First-principles data

Crystal; Method; Remark; Ta-N separation at the saddle point for the dissociating bond [Å]; Total net Bader charge of the adsorbed species in the TS geometry [e]; E_ZPE(TS) − E_ZPE(IS) [eV]
the reaction Ta((CH3)3CN)(N(CH3)2)(NH)* → Ta((CH3)3CN)(NH)* + N(CH3)2* on N-terminated ε-TaN(10-11); rev-vdW-DF2; "the saddle has no imaginary mode on a rigid slab; the barrier may be too low, as DFT didn't follow the whole path"; 3.93; -0.85; 0.00